{"formula": "an O vacancy in amorphous InGaZnO4 (cooled at 270 K/ps)", "case": "Fermi level at the conduction band minimum, against ½O2", "xc": "HSE06 (relaxed in HSE06)", "remark": "a learned potential made the glass; not checked against measurements; some of its traps are shallow in r2SCAN, and may ionise in a larger cell", "site-to-site standard deviation of the formation energy in charge state 0 [eV]": 0.45}